DFT results

rSCAN run on CuTe, Cl substituting for Te in a sheet, 25% Cl (remark: doubtful) finished: electron work function = 5.15 eV
GGA-PBE run on hexagonal VB₂ finished: DOS within ~0.4 eV of EF = 0.414 states/eV per atom